| formula | space group | system | theory | remark | γ_surf [J/m2] | observed |
|---|---|---|---|---|---|---|
| Y2InSc2N5 | #71 | (010) slab, d_slab = 7.0 Å | PET-MAD-S 1.6 (machine-learned potential) | - | 1.19 | - |
| Al4As3F3 | Cm | (010) surface, 7.9 Å film | DFT-LDA | doubtful: it includes the strain energy of another functional's geometry | 0.72 | - |
| CuSe | P63/mmc | (10-10) surface, 10.1 Å film | SevenNet-0 (machine-learned potential) | - | 0.28 | - |
| BiNa3O4 | #121 | (100) slab, d_slab = 10.5 Å | MACE-MPA-0 (machine-learned potential) | - | 0.63 | - |
| NiCoSi4 | #166 | (11-20) slab, d_slab = 5.7 Å | DFT (PBE) | - | 1.57 | - |
| NbW2 | I4/mmm | (001) surface, 9.7 Å film | PET-OMat-S (machine-learned potential) | - | 4.17 | - |
| In3ScTe4 | #121 | (100) slab, d_slab = 8.3 Å | DFT-LDA | - | 0.25 | - |
| alpha-W | - | (111) slab, d_slab = 14.6 Å | EAM (force field) | - | 2.96 | W (Im-3m): mean surface energy 2.8 J/m² (crystal-vapor) |
| Cu3Pt2 | #166 | (10-11) slab, d_slab = 4.6 Å | EAM (force field) | - | 2.16 | - |
| Au4Cr | #87 | (110) slab, d_slab = 4.6 Å | DFT (PBE) | - | 0.97 | - |
| ordered Zr0.5Ti0.5O2 | #13 | (001) slab, d_slab = 12.7 Å | rigid-ion Morse (force field) | - | 1.44 | - |
| Sc4InN5 | I4/mmm | (110) surface, 4.5 Å film | r²SCAN+D3(BJ)-ATM | - | 1.42 | - |